Nb8Au (I4/mmm) was studied in PBEsol, where its lowest optical phonon at the zone centre (negative if imaginary) equals 98.59 cm⁻¹.
Zn4S3Se (P-4m2) (under an applied pressure of 8 GPa) was studied in r2SCAN, where its lowest optical phonon at the zone centre (negative if imaginary) equals 61.36 cm⁻¹, its mean electronic relative permittivity equals 5.688, its long-wavelength refractive index (mean over directions) equals 2.385 and its birefringence (extraordinary less ordinary index) equals -0.003.
Within HSE06, CuGa4AlTe8 (P-42m) is found to have a lowest optical phonon at the zone centre (negative if imaginary) of 44.83 cm⁻¹.
Within r²SCAN+D3(BJ), Al4Te3SeAt4 (P1) (under an applied pressure of 1 GPa) is found to have a lowest optical phonon at the zone centre (negative if imaginary) of 26.35 cm⁻¹.
Within PBEsol, SnGe (Imm2) (shear strain of +2.25% between the [010] and [100] directions) is found to have a lowest optical phonon at the zone centre (negative if imaginary) of 31.54 cm⁻¹.
Within r2SCAN, rock-salt TaC (Fm-3m) (uniaxial strain ε = +3% along [111]) is found to have a lowest optical phonon at the zone centre (negative if imaginary) of 512.3 cm⁻¹.
Within PBEsol, In2Al2P3As (R3m) (biaxially strained by +1.5% in the (0001) plane) is found to have a lowest optical phonon at the zone centre (negative if imaginary) of 40.26 cm⁻¹.
Within r2SCAN, Ga7N2P2As3 (R3m) (biaxially strained by -0.75% in the (0001) plane) is found to have a lowest optical phonon at the zone centre (negative if imaginary) of 40.19 cm⁻¹.
Ge3Si5 (R3m) (in the unit cell of Sn3Si5) was studied in PBEsol, where its lowest optical phonon at the zone centre (negative if imaginary) equals 67.72 cm⁻¹.
AuInO2 (R-3m) was studied in HSE06, where its lowest optical phonon at the zone centre (negative if imaginary) equals 98.60 cm⁻¹.
Within HSE06, NbWV2Ge2 (P4mm) is found to have a lowest optical phonon at the zone centre (negative if imaginary) of 89.74 cm⁻¹.
Within r2SCAN, VSe2 (Pbca) is found to have a lowest optical phonon at the zone centre (negative if imaginary) of 51.17 cm⁻¹.